- GaMg2Li (space group Fm-3m), r2SCAN structure: r²SCAN ρ₀λ figure of merit in the constant-mean-free-path approximation 24.0 ×10⁻¹⁶ Ω m²
- reaction Pt(CH3)2(cod)* → Pt(CH3)(cod)* + CH3* on Si-terminated PtSi(011) (axes b < a < c), cod: 1,5-cyclooctadiene: RPBE//rev-vdW-DF2 (remark: this method puts whole depositions too far uphill) reaction energy for separately adsorbed reactants and products -1.61 eV
- nitrogen impurity at the (11-21)[1-100] symmetric tilt boundary in hexagonal close-packed ruthenium, one solute atom per 0.84 nm²: r²SCAN (remark: this method missed its lab check) energy change on moving the solute from an interstitial site in bulk Ru to the most stable segregation site -0.55 eV
- monoclinic hafnium oxide, substitutional sodium on the hafnium site (Na_Hf), charge -3, no free-carrier scattering, 1e20 defects/cm³, 300 K, relaxation-time approximation: r2SCAN + T-matrix and Boltzmann transport (remark: this method missed its lab check on dopants that give free carriers; the defect's scattering is probably a little low; the host's anharmonic force constants fit less well than usual) upper cutoff frequency for 50% of the cumulative phonon thermal conductivity 2.1 THz, cutoff phonon mean free path for 50% accumulation of κ_lat 38 nm